First-principles data

DFT-r2SCAN run on YCu2O4 [C2/c] finished: lattice parameter a = 7.964 Å, b = 9.555 Å, unit-cell parameter c = 5.633 Å
DFT-r2SCAN run on Sn5Se6 [C2/m], (010) surface, 6.1 Å film finished: E_surf = 0.60 J/m^2
r2SCAN+SOC run on Zr5AlSn3 [P63/mcm] finished: density of states within about 0.4 eV of the Fermi energy = 0.620 states/eV per atom
rev-vdW-DF2 run on Y6SbP2S3 [P-1], Cl substituting for S (site 2 of 2), 1 in 9 (remark: doubtful: it includes the strain energy of another functional's geometry) finished: substitution energy E_sub = 1.23 eV
MVS run on AlSiCN [P3m1], (11-20) surface, 9.3 Å film finished: electron affinity = 2.75 eV
DFT-HSE06 run on MgGeP₂ [I4̄2d], niobium replacing germanium, 1 in 8 (remark: doubtful) finished: computed largest spacing between adjacent energy levels near the Fermi level = 1.092 eV [experimental value: undoped MgGeP2 (sphalerite, F-43m): band gap = 2.0 eV]
DFT-HSE06 run on Cs2SrSn2Se4 [C2/m], (010) surface, 8.5 Å film (remark: doubtful: the cells may differ in a second way, such as a distortion that only some of them made, so their differences needn't come from the stated change) finished: computed band-gap energy = 1.91 eV
DFT-HSE06 run on (010) NiAgIn₂ surface [Imm2], 4.3 Å film (remark: doubtful: the cells may differ in a second way, such as a distortion that only some of them made, so their differences needn't come from the stated change) finished: work function φ = 3.98 eV
DFT-r2SCAN run on CsKPdH₄ [I4̄m2], barium replacing cesium, 1 in 4 finished: lattice parameter a = 6.014 Å, unit-cell parameter c = 8.190 Å, ⟨dNN⟩ (dopant site, 8-fold coordination) = 2.782 Å, per-atom volume change ΔV/V0 = -4.506 %
DFT-r2SCAN run on SnSi6C [Cm], (010) surface, 3.6 Å film finished: electron affinity = 4.29 eV
r2SCAN+rVV10 run on CsCl-type TiCo finished: density of states within about 0.4 eV of the Fermi energy = 0.637 states/eV per atom, spin polarization near the Fermi level = 63.60 %, highest spin magnetic moment among all atomic sites = 1.393 μB
MEAM (force field) run on CoPt₃ [P4/mmm] finished: bulk elastic modulus = 256 GPa
DFT-PBEsol run on Na₂GeS₃ [P2₁/c], arsenic replacing sulfur (5-fold site), 1 in 12 finished: substitution energy E_sub = 2.54 eV
DFT-HSE06 run on InSn₃Te₄ [P4/mmm], gallium replacing tin (site 1 of 2), 1 in 12 (remark: doubtful) finished: substitution energy E_sub = 0.09 eV
r2SCAN+SOC run on Ag₃CuAl₂ [P3m1], zinc replacing aluminum (site 2 of 2), 1 in 8 finished: density of states within about 0.4 eV of the Fermi energy = 0.254 states/eV per atom
DFT-HSE06 run on ScRhGa5 [P4/mmm], neutral Rh vacancy, 28-atom cell, from the pure elements (remark: doubtful: it includes the strain energy of another functional's geometry) finished: energy of formation = 2.75 eV
DFT-r2SCAN run on (112̄0) CrN₂ surface [P6̄m2], 9.4 Å film (remark: doubtful) finished: E_surf = 2.47 J/m^2
DFT-HSE06 run on MgY2Te4 [C2/m], (010) surface, 4.3 Å film finished: valence band maximum below the vacuum level = 6.40 eV
DFT-PBEsol run on Ti₄MoBi [C2/m], lead replacing bismuth, 1 in 6 finished: density of states within about 0.4 eV of the Fermi energy = 0.903 states/eV per atom
DFT (LDA) run on Hf₂TaSe₄Te₂ [C2/m], sheet, 2 layers finished: density of states within about 0.2 eV of the Fermi energy = 0.406 states/eV per atom
GW (G₀W₀@r2SCAN) run on GeSi4O10 [F222] finished: computed largest spacing between adjacent energy levels near the Fermi level = 9.102 eV, computed E_gap (HOMO-LUMO) = 9.102 eV
rev-vdW-DF2 run on Sn₂Ge₆Se₇Te [Pm] finished: computed largest spacing between adjacent energy levels near the Fermi level = 0.715 eV, computed E_gap (HOMO-LUMO) = 0.715 eV
rMS-RPBEl run on LiBa₃Ta₂O₉ [P3̄m1] finished: density of states within about 0.4 eV of the Fermi energy = 0.635 states/eV per atom
MACE-MPA-0 (machine-learned potential) run on YPdAs [P31m], neutral yttrium vacancy, 27-atom cell, from the pure elements finished: energy of formation = 3.11 eV
DFT-r2SCAN run on MnFeIr₂Co₂Ga₂ [P4̄m2], titanium replacing manganese, 1 in 4 finished: density of states within about 0.4 eV of the Fermi energy = 0.345 states/eV per atom, spin polarization near the Fermi level = 20.99 %, net spin magnetisation per cell = 33.81 μB, highest spin magnetic moment among all atomic sites = 3.529 μB
DFT-HSE06 run on RhPt₃Al₄ [R3], palladium replacing platinum, 1 in 12 finished: density of states within about 0.4 eV of the Fermi energy = 0.360 states/eV per atom
MACE-MPA-0 (machine-learned potential) run on Ce₃Pt₄Ge₂Si₂ [Immm] finished: cell volume per atom = 20.0 Å³/atom
LDA+U run on ScCr₂AlO₆ [R3], neutral scandium interstitial, 40-atom cell finished: net spin magnetisation per cell = 25 μB, highest spin magnetic moment among all atomic sites = 3.078 μB
PET-OMat-S (machine-learned potential) run on Ti₅Ga₂N₃ [R3̄m] finished: bulk elastic modulus = 159 GPa
DFT-PBEsol run on Ti5MoZn4 [P4/mmm], neutral Ti vacancy (site 3 of 3), 40-atom cell finished: density of states within about 0.4 eV of the Fermi energy = 0.898 states/eV per atom
N12 run on Au3Ag7In2 [P3m1], Pb substituting for Ag (site 1 of 7), 1 in 28 (remark: doubtful: it includes the strain energy of another functional's geometry) finished: substitution energy E_sub = 0.62 eV
MACE-MPA-0 (machine-learned potential) run on Y₃RuNi₂ [P4/mmm] (remark: without LO-TO splitting) finished: top zone-centre optical mode = 179 cm⁻¹